Calculated properties

| Crystal | Space group | Theory | Shortest interatomic distance involving Fe [Å] |
|---|---|---|---|
| FeTaO4 | P2/c | DFT (r2SCAN) | 1.975 |